Simulation summary

| formula | symmetry | system | functional | V/N [Å^3/atom] |
|---|---|---|---|---|
| MoB2O6 | Pmn21 | - | r²SCAN | 13.2 |
| CrTi₅B₉ | No. 63 | - | r²SCAN | 9.0 |
| CuAl3O6 | P2/m | - | r²SCAN | 11.8 |
| BiTi₃N | No. 221 | - | r²SCAN | 15.4 |
| Sn₃Ta₁₃ | No. 47 | - | r²SCAN | 18.5 |
| FeSi₃P₅ | No. 1 | - | r2SCAN+rVV10 | 15.7 |
| Ti₂Dy₂O₇ | No. 12 | - | B3LYP | 15.1 |
| Cd₃PrO₅ | No. 63 | - | r²SCAN | 13.8 |
| CuNiSi₂ | No. 115 | no spin | r²SCAN | 12.6 |
| Zr2Zn | I4/mmm | - | r²SCAN | 20.4 |
| Hf4PtSi5 | C2/m | - | r²SCAN | 16.5 |
| SeO | No. 5 | - | r2SCAN+rVV10 | 17.6 |
| Au₅Ge₃F | No. 1 | - | r²SCAN | 19.3 |
| Ti2Cu3Al | P63/mmc | - | r²SCAN | 13.9 |
| Ba2Sr(BO3)2 | C2/m | - | r²SCAN | 14.7 |
| RuMg | No. 129 | - | r²SCAN | 16.5 |